| Crystal | System | Method | Remark | Solution energy relative to rutile TiO₂ and monoclinic HfO₂ [eV per Ti] | Change with doping in E_vac(high) − E_vac(low), with high and low denoting the faces as ranked before doping [eV] |
|---|---|---|---|---|---|
| free-standing (001) slab of monoclinic (P21/c) Hf₀.₅Zr₀.₅O₂ with 6 cation layers | Hf and Zr in alternate planes, 2×1 cell, bare, doped with 1 Ti for Hf per 53 Å² cell, dopants in the second cation layer at the face with the lower vacuum level before doping | r²SCAN+rVV10 | not checked against measurements | 0.151 | 0.00 |